Calculated properties

the aqueous cleavage of the Si-O bond of Si(OSi(OH)3)2F-OSi(OH)3 (a cluster model of SiO2) by OH⁻, 3 further explicit waters, etchant at 1 mol/L, associative path
functional: LC-ωPBE-D3(BJ)/SMD//B3LYP-D4
remark: this method missed its lab check
Gibbs free energy of the first intermediate (adduct) relative to the separated reactants at 25 °C: 9.4 kJ/mol
second-intermediate free energy referenced to the free reactants (adduct, 25 °C): -34.5 kJ/mol
Gibbs energy ΔG of the Si–O bond-breaking transition state TS3 at 25 °C referenced to infinitely separated reactants: -7.5 kJ/mol

the aqueous cleavage of the Si-O bond of SiF3-OSiH3 (a cluster model of SiO2) by HF with H3PO4, 3 further explicit waters, etchant at 1 mol/L, its parts already together, associative path
functional: r2SCAN-D4/SMD//B3LYP-D4
remark: this method missed its lab check
Gibbs free energy of the first intermediate (adduct) relative to the separated reactants at 25 °C: -8.8 kJ/mol

aqueous cleavage of the Si-O bond of Si(OH)2-O in the ring Si(OH)2O(Si(OH)2O) (a cluster model of strained SiO2) by H3PO4, 3 further explicit waters, etchant at 1 mol/L, associative path
functional: ωB97M-V/C-PCM//B3LYP-D4
remark: this method missed its lab check
Gibbs free energy of the first intermediate (adduct) relative to the separated reactants at 25 °C: -7.8 kJ/mol
G(product complex) − G(separated reactants) at 25 °C: -81.7 kJ/mol

the aqueous cleavage of the Si-O bond of Si(OSiH3)2(OH)-OSiH3 (a cluster model of SiO2) by HF with H3PO4, 3 further explicit waters, etchant at 1 mol/L, its parts already together, associative path
functional: ωB97M-V/SMD//B3LYP-D4
remark: this method missed its lab check
Gibbs free energy of the first intermediate (adduct) relative to the separated reactants at 25 °C: 41.0 kJ/mol

aqueous cleavage of the Si-H bond of SiH(CH3)2-H (a cluster model of hydrogen-rich SiC or SiCO) by F⁻, 3 further explicit waters, etchant at 1 mol/L, associative path
functional: ωB97M-V/SMD//B3LYP-D4
remark: this method missed its lab check; a structure keeps a stray imaginary mode
Gibbs free energy of the first intermediate (adduct) relative to the separated reactants at 25 °C: 83.5 kJ/mol

HF2⁻ + NH4⁺ cleavage of the B-O bond, borosilicate glass cluster model B(OH)2-OSi(OH)3, in water, 3 further explicit waters, etchant at 1 mol/L, its parts already together, associative path
functional: r2SCAN-D4/SMD//B3LYP-D4
remark: this method missed its lab check
Gibbs free energy of the first intermediate (adduct) relative to the separated reactants at 25 °C: 4.3 kJ/mol

oxidation of the Si–H bond in SiF3-H by ClO⁻ in water, 3 further explicit waters, etchant at 1 mol/L, multistep oxidation
functional: PBE0-D3(BJ)/SMD//B3LYP-D4
remark: this method missed its lab check
Gibbs free energy of the first intermediate (adduct) relative to the separated reactants at 25 °C: -21.1 kJ/mol
Gibbs energy at 25 °C of the second transition state, where the silicon–oxygen bond forms, referenced to infinitely separated reactants: -5.6 kJ/mol
second-intermediate free energy referenced to the free reactants (adduct, 25 °C): -5.4 kJ/mol
Gibbs energy of the third transition state relative to the separated reactants (H-O forms, Si-H breaks and O-Cl breaks, 25 °C): 26.1 kJ/mol
G(product complex) − G(separated reactants) at 25 °C: -412.1 kJ/mol

the aqueous oxidation of the Si-Sn bond of SiH3-SnH3 (a cluster model of SiGeSn) by HO2⁻, 3 further explicit waters, etchant at 1 mol/L, multistep oxidation
functional: r2SCAN-D4/SMD//B3LYP-D4
remark: this method missed its lab check
Gibbs free energy of the first intermediate (adduct) relative to the separated reactants at 25 °C: 14.5 kJ/mol
ΔG(IM2) relative to isolated reactants (bond cleaved, new group on central atom, T = 25 °C): -8.8 kJ/mol
relative Gibbs free energy G_rel of TS3 versus separated reactants, Sn-O formation and O-O bond breaking, 25 °C: 0.4 kJ/mol

cleavage of the Si–N bond of the silicon nitride cluster model Si(NHSiH3)2(NH2)-NH2 by H3PO4 in aqueous solution, 3 further explicit waters, etchant at 1 mol/L, associative path
functional: LC-ωPBE-D3(BJ)/SMD//B3LYP-D4
remark: this method missed its lab check
Gibbs free energy of the first intermediate (adduct) relative to the separated reactants at 25 °C: -41.9 kJ/mol
Gibbs free energy of TS2 (2 H transfers) relative to the separated reactants at 25 °C: -38.7 kJ/mol
second-intermediate free energy referenced to the free reactants (adduct, 25 °C): -56.5 kJ/mol
Gibbs energy ΔG of the Si–N bond-breaking transition state TS3 at 25 °C referenced to infinitely separated reactants: -36.9 kJ/mol

the aqueous cleavage of the Ti-O bond of Ti(OH)3-OSi(OH)3 (a cluster model of a silicate of Ti) by H3PO4, 3 further explicit waters, etchant at 1 mol/L, a path on which the metal first binds the new group
functional: PBE0-D3(BJ)/SMD//B3LYP-D4
remark: this method missed its lab check; includes the metal's uptake of water; the metal may hold too few waters; forms with a further bridge, which can be much lower, were left out
relative Gibbs energy of intermediate 1 (bond intact, new group other than H2O on the metal center, 25 °C, separated reactants = 0): -34.1 kJ/mol
Gibbs energy at 25 °C of the second transition state, where the titanium–oxygen bond forms, referenced to infinitely separated reactants: -7.7 kJ/mol
ΔG of the second intermediate vs. separated reactants (bond intact, new ligand other than H2O on the metal, 25 °C): -37.5 kJ/mol
Gibbs free energy change at 25 °C from the isolated reactants to the third transition state (transfer of hydrogen): -9.1 kJ/mol

HF2⁻-mediated Ga–N bond scission in the GaN model cluster Ga(OH)2(H2O)-NHGa(OH)2(H2O) in water, 3 further explicit waters, etchant at 1 mol/L, a path on which the metal first binds the new group
functional: LC-ωPBE-D3(BJ)/SMD//B3LYP-D4
remark: this method missed its lab check; includes the metal's uptake of water; the metal may hold too few waters; forms with a further bridge, which can be much lower, were left out
relative Gibbs energy of intermediate 1 (bond intact, new group other than H2O on the metal center, 25 °C, separated reactants = 0): -19.7 kJ/mol
ΔG(TS2) vs. separated reactants (Ga–F formation, 2 H transfers, 25 °C): -5.5 kJ/mol
Gibbs energy ΔG of the Ga–N bond-breaking transition state TS3 at 25 °C referenced to infinitely separated reactants: 27.9 kJ/mol